Simulation summary

CdZn2S2Se (space group Imm2), neutral Zn-on-Cd antisite, 30-atom cell, from the pure elements
functional: PBE+D3
remark: doubtful: it includes the strain energy of another functional's geometry
formation enthalpy: -0.3 eV

PtNiCuAl3 (space group P4mm), neutral vacant platinum site, 24-atom supercell, referenced to the pure elements
functional: DFT (LDA)
remark: doubtful: it includes the strain energy of another functional's geometry
formation enthalpy: 1.6 eV

Ti2AlN (space group P6_3/mmc), neutral vacant titanium site, 32-atom supercell, referenced to the pure elements
functional: DFT-PBEsol
formation enthalpy: 3.9 eV

In3PAsSb (space group Cm), neutral vacant indium site (next to 2 As, 1 P and 1 Sb), 36-atom supercell, referenced to the pure elements
functional: DFT-PBEsol
remark: doubtful
formation enthalpy: 2.9 eV

6H-ZnS, neutral vacant zinc site (site 3 of 3), 36-atom simulation cell, Zn-rich chemical potentials
functional: PBE+D3(BJ)
remark: doubtful: it includes the strain energy of another functional's geometry
formation enthalpy: 4.1 eV

ordered SnS1.5Se0.5, neutral vacant selenium site in a sheet, 36-atom supercell, referenced to the pure elements
functional: DFT-PBE
remark: doubtful: it includes the strain energy of another functional's geometry
formation enthalpy: 1.3 eV

InAl5P6 (space group P3m1), neutral vacant aluminum site (site 1 of 5), 48-atom supercell, referenced to the pure elements
functional: DFT-PBEsol
remark: doubtful
formation enthalpy: 4.6 eV

B2 ZnAu (space group Pm-3m), neutral vacant gold site, 32-atom simulation cell, Au-rich chemical potentials
functional: DFT-r2SCAN
formation enthalpy: 0.5 eV

Ga6PAs3Sb2 (space group P3m1), neutral vacant arsenic site (site 1 of 3), 36-atom supercell, referenced to the pure elements
functional: PET-OMat-S (machine-learned potential)
formation enthalpy: 2.3 eV

CsRbSnI6 (space group F-43m), neutral rubidium-on-cesium antisite, 36-atom supercell, referenced to the pure elements
functional: DFT-PBEsol
formation enthalpy: 0.3 eV

α-MoSi2 (space group I4/mmm), neutral vacant silicon site, 27-atom simulation cell, Si-rich chemical potentials
functional: DFT-PBEsol
formation enthalpy: 3.4 eV

Mg3ZnO4 (space group Pm-3m), neutral Mg vacancy, 32-atom cell, from the pure elements
functional: PET-OMat-S (machine-learned potential)
formation enthalpy: 7.4 eV

WN (space group P3m1), neutral interstitial hydrogen, 36-atom simulation cell, N-rich chemical potentials
functional: r2SCAN+D3(BJ)
formation enthalpy: -0.2 eV

C1b MnPtSb, neutral interstitial antimony, 24-atom supercell, referenced to the pure elements
functional: DFT-PBE
formation enthalpy: 2.1 eV

ordered PbS0.8Se0.2 (space group C2/m), neutral vacant lead site (next to 5 S and 1 Se), 30-atom supercell, referenced to the pure elements
functional: DFT-r2SCAN
remark: doubtful: it includes the strain energy of another functional's geometry
formation enthalpy: 2.4 eV

alpha-Si3N4, neutral interstitial silicon, 28-atom simulation cell, N-rich chemical potentials
functional: PET-OMat-S (machine-learned potential)
formation enthalpy: 8.5 eV

ordered Ge0.1Si0.9 (space group Cm), neutral germanium-on-silicon antisite (site 2 of 9), 30-atom simulation cell, Si-rich chemical potentials
functional: DFT-PBEsol
remark: doubtful
formation enthalpy: 0.0 eV

CdZn5S3Se3 (space group P3m1), neutral S-on-Se antisite (next to 3 Cd and 1 Zn), 36-atom cell, from the pure elements
functional: WC
remark: doubtful: it includes the strain energy of another functional's geometry
formation enthalpy: -0.3 eV

BeCd3Zn2S6 (space group P3m1), neutral vacant sulfur site (site 5 of 6), 36-atom supercell, referenced to the pure elements
functional: DFT-PBEsol
formation enthalpy: 2.1 eV

InGaAl4P4As2 (space group C2), neutral aluminum-on-gallium antisite, 48-atom supercell, referenced to the pure elements
functional: DFT-r2SCAN
remark: doubtful: it includes the strain energy of another functional's geometry
formation enthalpy: -0.4 eV

Bi2SbTe3 (space group P3m1), neutral antimony-on-bismuth antisite (site 4 of 4), 36-atom supercell, referenced to the pure elements
functional: PBE+D3(BJ)
formation enthalpy: 0.1 eV

Ge4SnSiN8 (space group R3m), neutral vacant nitrogen site (next to 3 Ge and 1 Sn), 28-atom supercell, referenced to the pure elements
functional: DFT-PBEsol
formation enthalpy: 1.6 eV

Ga2AlInO6 (space group R3), neutral indium-on-gallium antisite (site 1 of 2), 40-atom supercell, referenced to the pure elements
functional: DFT-PBE
remark: doubtful: it includes the strain energy of another functional's geometry
formation enthalpy: 1.8 eV

ordered In2Te2.5S0.5 (space group Cm), neutral interstitial hydrogen, 30-atom supercell, referenced to the pure elements
functional: PET-OMat-S (machine-learned potential)
formation enthalpy: -0.1 eV

Sn2Si4C3Ge3 (space group P3m1), neutral Sn vacancy (4-fold site), 36-atom cell, from the pure elements
functional: DFT-PBE
remark: doubtful: it includes the strain energy of another functional's geometry
formation enthalpy: 4.0 eV

zinc-blende GaSb (space group F-43m), neutral Sb vacancy, 32-atom cell, Ga-rich
functional: PET-MAD-S 1.6+D3(BJ) (machine-learned potential)
formation enthalpy: 3.2 eV

LaBi2O4Cl (space group P4/mmm), neutral interstitial chlorine, 32-atom supercell, referenced to the pure elements
functional: LAK
remark: doubtful: it includes the strain energy of another functional's geometry
formation enthalpy: 3.1 eV

GeBiSbTe4 (space group R3m), neutral vacant tellurium site (next to 3 Ge and 3 Sb), 28-atom supercell, referenced to the pure elements
functional: rev-vdW-DF2
formation enthalpy: 1.7 eV

TaSSe (space group P3m1), neutral vacant selenium site (site 1 of 4), 36-atom supercell, referenced to the pure elements
functional: PET-OMat-S (machine-learned potential)
remark: doubtful: it includes the strain energy of another functional's geometry
formation enthalpy: 3.0 eV

ScInGa2O6 (space group R3), neutral interstitial oxygen, 40-atom supercell, referenced to the pure elements
functional: SevenNet-l3i5 (machine-learned potential)
formation enthalpy: 2.0 eV

Rb3AuO2 (space group R-3c), neutral vacant oxygen site, 24-atom supercell, referenced to the pure elements
functional: MACE-MPA-0 (machine-learned potential)
formation enthalpy: 3.3 eV

CdZn3S2Se2 (space group Cmm2), neutral Zn-on-Cd antisite, 32-atom cell, from the pure elements
functional: RPBE
remark: doubtful: it includes the strain energy of another functional's geometry
formation enthalpy: -0.7 eV